Computed values

With DFT (r2SCAN), we obtain for an O atom (bonded to 3 Ga; to 4 Ga without the defect; 3.12 Å from the defect) at an O vacancy (charge +2; the missing O was bonded to 1 In and 3 Ga; nearest metals In at 2.0 Å, Ga at 2.2 Å, Ga at 2.4 Å, Ga at 2.8 Å and Ga at 3.3 Å) in amorphous indium-gallium oxide (1:5 In:Ga) (remark: not checked against measurements; a learned potential made the glass; includes a lasting rearrangement of the glass; without the cell's charged background, about 0.2 eV higher per unit of positive charge; with the core hole its sign may differ) a ΔE_B(O 1s, initial state) with respect to the pristine-film O average of 0.45 eV and an initial-state O 1s core-level binding energy shift relative to the same atom in the defect-free structure of -0.21 eV. With hybrid DFT (HSE06), we obtain for titanium substituting for hafnium adjacent to a hydrogen interstitial in monoclinic hafnium(IV) oxide (P2_1/c, monoclinic) (minimum-energy configuration at every charge state) (remark: not checked against measurements) a relaxation volume in charge state +1 with the Fermi level at the valence band maximum of -3.1 Å^3, a relaxation volume in charge state +1 with the Fermi level at the conduction band minimum of -3.1 Å^3, a formation energy shift per percent of tensile biaxial (001) strain, q = +1, at E_F = E_V of 91 meV/% and a strain coefficient of the formation energy for uniaxial stress along [100], tension positive, charge state q = +1, E_F = VBM of 45 meV/%. Calculations on an O atom (bonded to 1 In, 1 Ga and 2 Zn; 3.23 Å from the defect) at an O vacancy holding two H (charge +2; as one H on metal and a hydroxyl; the missing O was bonded to 1 Ga and 2 Zn; nearest metals Ga at 1.8 Å, Zn at 1.9 Å, Zn at 2.9 Å, Ga at 3.3 Å and Zn at 3.4 Å) in amorphous In-Ga-Zn-O (In:Ga:Zn = 1:1:4) with DFT (r2SCAN) (remark: not checked against measurements; a learned potential made the glass; without the cell's charged background, about 0.2 eV higher per unit of positive charge; with the core hole its sign may differ) yield a ΔE_B(O 1s, initial state) with respect to the pristine-film O average of -0.20 eV and an initial-state O 1s core-level binding energy shift relative to the same atom in the defect-free structure of 0.13 eV. Calculations on a two-atom system of uncharged Mg and V in free space (lowest-lying state found, measured from the free-atom dissociation limit) with scalar-relativistic MP2 (remark: not checked against measurements; less sure, as one determinant describes the pair poorly) yield an interatomic potential energy U(r) at r = 0.8 Å of 148.4 eV, an interatomic potential energy U(r) at r = 1.3 Å of 18.96 eV and an interatomic potential energy U(r) at r = 1.4 Å of 13.01 eV. With hybrid DFT (HSE06), we obtain for C on B's site in BN (F-43m) (in its lowest form at each charge) (remark: not checked against measurements) a lowest principal value of the elastic dipole tensor for q = -1, E_F = E_VBM (positive = expansive) of -0.6 eV, an intermediate principal value of the elastic dipole tensor (positive = expansive) for charge state -1, Fermi level at the VBM of 6.5 eV and a P_1 in the -1 charge state for E_F = E_v (elastic dipole principal values ordered P_1 ≥ P_2 ≥ P_3, positive for dilatation of the crystal) of 20.2 eV. Calculations on an O atom (bonded to 1 In and 2 Ga at 1.82 to 2.20 Å) in InGaZnO4 in a low-density amorphous state at 5.53 g/cm³ (melt-quench model no. 1, without defects) with HSE06 on r2SCAN geometries (remark: such values missed their lab check; a learned potential made the glass) yield a ¹⁷O NMR quadrupolar coupling parameter C_Q of 6.54 MHz. Calculations on gaseous MoCl3(NEt2)⁺ (doublet, cation of: trichloro(diethylamido)molybdenum) with ωB97X-D3(BJ) yield a highest Hirshfeld atomic spin density on any Cl atom of 0.09 and a Hirshfeld spin population ρ_s(NEt₂) of -0.04. Calculations on the reaction of adsorbed HCOOH with adsorbed F to give adsorbed HCOO and adsorbed HF on Mo(110) pre-covered with 10.7 F atoms per nm² (supercell area of 1.12 nm²) with rev-vdW-DF2 (remark: this method missed its lab check on clean surfaces' barriers; an adsorbed state may be short-lived; the layer rearranges into a higher form than its reference, and a lower one may exist; the layer has a lower arrangement that the search missed) yield a reverse activation energy relative to the separately adsorbed products of 0.38 eV.